DFT results

formula	space group	theory	result
ZrW4Mo5	P4/mmm	r²SCAN	N(EF) including spin-orbit coupling 0.45 per eV per atom
YHf2Ni9	R-3m	r²SCAN	N(EF) including spin-orbit coupling 0.77 per eV per atom; E_coh (SOC) 5.18 eV/atom